Simulation summary

CaY2Zn2(100) (P4/mbm), 12.3 Å film
functional: DFT-PBEsol
workfunction: 3.45 eV

RuAsSe(001) (P21/c), 8.5 Å film
functional: DFT (r2SCAN)
remark: doubtful: a missing or small moment may come from starting with too little spin, or none
workfunction: 4.91 eV